According to PBEsol, the Ge2 N1 Y4 (001) surface (space group I4/mmm) (15.1 Å film) has a density of states within about 0.2 eV of the Fermi level of 0.626 states/eV per atom.
According to r2SCAN, a Se_S center (next to 6 Sr) in Ca1 S4 Sr3 (space group P4/mmm) (1 in 16) has a lattice constant a of 4.233 Å, a lattice constant c of 11.94 Å, a mean distance from the doped site to its 6 nearest neighbours of 3.046 Å and a change in volume per atom of 0.827 %.
According to PBEsol, a Be_Pt center in fluorite-type PtSn2 (1 in 8) has a density of states within about 0.4 eV of the Fermi level of 0.375 states/eV per atom.
According to r2SCAN, the (010) surface of Ca2YAu3 (space group Cmmm) (22.8 Å film) has a density of states within about 0.2 eV of the Fermi level of 0.618 states/eV per atom.
According to SevenNet-0 (machine-learned potential), Bi1 In4 O8 Sb3 (space group R-3m) has a shear modulus (Hill average) of 26.76 GPa, a Young's modulus (Hill average) of 73.95 GPa, an elastic constant C11 of 143.3 GPa, an elastic constant C12 of 80.71 GPa, an elastic constant C13 of 65.69 GPa and an elastic constant C33 of 243.9 GPa.
According to HSE06, Al4 C1 N3 V8 (space group P-3m1) has a bulk modulus of 199 GPa.
In experiments on FeS2 (Pnnm), the formation enthalpy is -169.4 kJ/mol (marcasite, 298 K). At the rVV10 level, marcasite FeS2 (space group Pnnm) (remark: doubtful: it includes the strain energy of another functional's geometry) shows an energy of formation of -0.59 eV per atom.
According to HSE06, the Mg4 Nb1 Pd5 (110) surface (space group P4/mmm) (8.3 Å film) has a work function of 4.01 eV.
At the PBEsol level, As2 K1 Na1 Pt1 (space group Cmcm) shows an energy of formation of -0.45 eV per atom.
According to HSE06, the Ag1 Au1 La1 Pd1 (11-20) surface (space group R3m) (11.5 Å film) has a work function of 3.62 eV.
At the revM06 level, Cu2GaAlS4 (space group Fmm2) shows an onset of strong absorption (10 per μm) of 4.961 eV, a reflectance at 589 nm of 15.22 %, a refractive index at 589 nm of 2.280, an extinction coefficient at 589 nm of 0.000, a refractive index at 193 nm of 2.954 and an extinction coefficient at 193 nm of 0.596.
At the HSE06 level, Ca1 Mg3 N6 Nb2 (space group P1) shows a hole mass (harmonic mean over directions) of 0.638 m_e.